Computed values

* amorphous InGaZnO4 cooled from the melt at 270 K/ps, In atom (neighbours O at 2.09, 2.12, 2.13, 2.22, 2.41 and 2.56 Å; nearest metal Zn at 3.19 Å; 3.37 Å from the defect) at an O vacancy (charge +2; the missing O was bonded to 1 In, 1 Ga and 2 Zn; nearest metals Zn at 1.6 Å, In at 2.3 Å, Zn at 2.3 Å, Ga at 2.7 Å and In at 3.4 Å): HSE06 ΔSCF on r²SCAN geometries (remark: not checked against measurements; a learned potential made the glass; without the cell's charged background, about 0.2 eV higher per unit of positive charge) core-level In 3d binding-energy shift (relative to its element's mean in the defect-free film) 0.56 eV